First-principles data

SrMg2In (F-43m) by GGA-PBEsol -> average volume per atom 26.3 A^3/atom